Simulation summary

(010) surface of fluorinated β-Ga<sub>2</sub>O<sub>3</sub>, 11.6 F atoms/nm², ligand transfer F* + TiCl4 → Cl* + TiFCl3, which hands Cl to a top Ga atom (originally bonded to 3 F and 2 O; already with 1 Cl in place of as many F), periodic surface cell, 1.37 nm² in area / r²SCAN+rVV10 (remark: not checked against measurements; the surface is metastable, as it has a lower form) / ΔE<sub>min</sub> of the bound states found relative to the separated reactants -2.03 eV